DFT results

GeSi$_7$ (Cm), (001) in-plane biaxial strain of -1.6% by DFT (PBEsol) -> V/N 20.0 Å³ per atom